TaCuCo4 (space group F-43m, cubic) was studied in HSE06 (remark: doubtful: the run may have ended in a false, metastable or unconverged electronic or spin state), where its lowest optical phonon at the zone centre (negative if imaginary) equals -268.8 cm⁻¹.

LiBeAs (space group P4/nmm, tetragonal) (-1.5% biaxial strain in the (100) plane) was studied in GW (G0W0@PBE), where its calculated band gap equals 1.52 eV.

Cd3ZnSe3Te (space group Pm) (-2.4% biaxial strain in the (010) plane) was studied in HSE06, where its lattice constant a equals 6.922 Å, its lattice constant b equals 4.459 Å, its lattice constant c equals 7.335 Å, its density equals 5.628 g/cm³, its mean distance to the nearest neighbour equals 2.568 Å and its shortest distance from Cd to its first shell of neighbours equals 2.634 Å.

Nb3W (space group Pm-3n, cubic) was studied in r2SCAN (remark: without LO-TO splitting), where its top optical phonon equals 251 cm⁻¹.

BTaO4 (space group F-43m, cubic) was studied in HSE06, where its mean electron mass equals 0.65 electron masses.

Al3PSb2 (space group I-4m2, tetragonal) (at 1.5 GPa) was studied in PET-OMat-S (machine-learned potential), where its mean lattice thermal conductivity at 300 K equals 22.49 W/(m K), its lattice thermal conductivity across the c axis at 300 K equals 25.03 W/(m K) and its mean lattice thermal conductivity at 300 K with a single isotope of each element equals 22.79 W/(m K).

rock-salt lithium fluoride (+1.6% biaxial strain in the (110) plane, other dimensions held) was studied in DD-r²SCANH, where its calculated smallest direct gap equals 15.21 eV. When unstrained LiF (Fm-3m) is measured, the band gap is 13.6 eV (direct).

Cs2BiF6 (space group P-3m1) was studied in AM05 (remark: doubtful: the average over energy may be far from the value at the Fermi level itself, and can even change the other way), where its density of states within about 0.4 eV of the Fermi level equals 0.306 states/eV per atom.